Calculated properties

## Fe2SiO4 (Pnma)
BEEF-vdW results
formation energy: -1.7 eV per atom
experiment: formation enthalpy = -1480 kJ/mol (orthorhombic)